Formula & Space group & Case & Theory & Computed band gap [eV] \\
\hline
hexagonal EuPt & P6_3/mmc, hexagonal & - & PBEsol+U+SOC & 0.00 \\
TlCdCrBr6 & P312 & on the lattice of TlCdCrCl6 & DFT (PBEsol) & 1.06 \\